Computed values

Ru2AlSi (210) (space group Fm-3m, cubic) by r²SCAN → γ_surf 2.64 J m⁻²
SrCuZn2 (space group Cmcm) by r²SCAN → e-ph-limited resistivity at room temperature, minimised over current direction 13.35 uOhm cm, ratio of the resistivity along the least conductive direction to that along the most conductive 3.25, electrical resistivity due to phonon scattering at 77 K, calculated with Ziman's formula and the r2SCAN functional 3.53 uOhm cm, r2SCAN phonon-limited TCR at room temperature 0.348 % per K, Drude relaxation time at room temperature (r2SCAN) 10.2 fs, ħω_p (r²SCAN) 5.13 eV